Calculated properties

formula & case & theory & remark & result \\
\hline
surface reaction SiI3OCH(CH3)2_ads → SiI2OCH(CH3)2_ads + I_ads on C54-type TiSi2(131) terminated by both Si and Ti atoms (axis convention a < b < c) & - & RPBE//rev-vdW-DF2 & an adsorbate has partly split; it probably has a faster way to split & activation barrier from the adsorbed reactant 0.01 eV \\
outward diffusion of O at the Ru(10-10) surface & the most weakly bound atom of an adsorbed layer of 14.4 O atoms/nm² (10 per cell), with the others left on the surface, from its most stable site 2.15 to 4.3 Å deep to that up to 2.15 Å deep & BEEF-vdW + harmonic transition-state theory on rescaled rev-vdW-DF2 geometries and vibrations & not checked against measurements & log10 of the rate constant in s⁻¹ (200 °C) 0.3; log10 of the rate constant in s⁻¹ (300 °C) 2.5; log10 of the rate constant in s⁻¹ (400 °C) 4.1 \\
gaseous WF3 & name: tungsten trifluoride & binary-encounter-Bethe (BEB) theory on Hartree-Fock orbitals with an ωB97M-V threshold & not checked against measurements; a ground state's spin is unsure & total electron-impact ionization cross section at 10 eV 0.0986 Å²; total electron-impact ionization cross section at 12 eV 0.356 Å²; total electron-impact ionization cross section at 15 eV 0.793 Å²; total electron-impact ionization cross section at 20 eV 1.67 Å² \\
(Zn, Zr) co-doped layered hexagonal AlN with 8.33% Zn and 8.33% Zr on the cation sites, layers held flat & clamped to the wurtzite phase's (0001) plane at 0% biaxial strain, one quasi-random Al40Zn4Zr4N48 cell & HSE06 on r²SCAN+rVV10 geometries & this method missed its lab check & calculated band gap (counting any defect levels) 2.9 eV \\
amorphous In-Ga oxide (In:Ga = 1:5) & O atom (bonded to 3 Ga; 3.82 Å from the defect) at interstitial H (charge +1; as a hydroxyl; nearest metals Ga at 2.3 Å, Ga at 2.5 Å, Ga at 2.7 Å, In at 2.9 Å and In at 3.1 Å) & HSE06 on r²SCAN geometries & such values missed their lab check; a learned potential made the glass & quadrupole coupling C_Q of ¹⁷O 5.18 MHz \\
bare rutile GeO2(110) & ordered monolayer of the carboxylic acid C11H5F17O2 (R-COOH → RCOO* + H*, R = 1H,1H,2H,2H-perfluorodecyl, H* on a surface anion), 2.24 molecules per nm², 2 per cell & rev-vdW-DF2 & this kind of calculation missed its lab check; sensitive to the slab's thickness; such tilts were far too large & mean tilt of the tails from the surface normal 54.5 degrees \\
self-trapped holes (a peroxide at charge +2) in amorphous In-Zn oxide (In:Zn = 5:1) & Fermi level at the conduction band minimum, against the perfect film & DFT-r2SCAN & a learned potential made the glass; not checked against measurements, and a related check on crystals missed & standard deviation over sites at the top of the valence band of the formation energy (charge +2) 0.47 eV \\
(2×1)-reconstructed Si0.5Ge0.5(100) with each dimer atom capped by a single Cl & C atom (in C4H10AlO; bonded to 3 H and Al) of reacted AlMe2(OiPr) (split into C4H10AlClO (with Cl from the slab, with no bond to the surface) and CH3 (on Ge)), coverage 0.82 per nm² & PBEsol ΔSCF on r²SCAN+rVV10 geometries & not checked against measurements; one random arrangement of the alloy; other products may be lower & core-level C 1s binding-energy shift (relative to C bonded to 3 H and Al in gaseous AlMe2(OiPr)) -0.51 eV \\
Nb/Ir(100), single adatom at a close-packed step & - & transition-state theory on RPBE with r²SCAN+rVV10's prefactor & the same calculation in r2SCAN+rVV10 missed its lab check on barriers & rate per path of descending the step by a hop (25 °C) 1.3e-18 s⁻¹; rate per path of descending the step by a hop (100 °C) 1.6e-12 s⁻¹; rate per path of descending the step by a hop (250 °C) 1.4e-05 s⁻¹; rate per path of descending the step by a hop (400 °C) 0.097 s⁻¹ \\
hydroxylated anatase TiO2(001), with 4.7 terminal OH per nm² & surface Ti atom (bonded to 5 O, and to O of the adsorbate; 1.6 Å below the adsorbate-free surface's top heavy atom) beside intact adsorbed EtOH, coverage 0.78 per nm² & r²SCAN+rVV10 & the real surface's full reconstruction is left out & shortest bond length Ti-O 1.82 Å; longest bond length Ti-O 1.99 Å; bond length Ti-O (to the adsorbate) 2.16 Å \\
gas-phase ligand exchange Rh(EtCp)(CO)2 + Al(CH3)3 → Rh(CH3)(CO)2 + Al(EtCp)(CH3)2 & - & r²SCAN-D4 on a saddle from the learned potential OrbMol-v2 & not checked against measurements; DFT didn't confirm this saddle & transition-state electronic energy relative to the separated reactants (singlet path, step 2 of 2) 24.6 kJ/mol \\
monoclinic O2Zr & strontium replacing zirconium, net spin 0 μB at charge 0 and 1 μB at charge -1, in a metastable form at charge 0 & DFT-HSE06 & one charge is never the lowest (negative U); from an extrapolated curve; such values missed their lab check & relaxation energy (charge 0, from the geometry of charge -1) 2.41 eV; Huang Rhys factor (charge 0, from the geometry of charge -1) 42 \\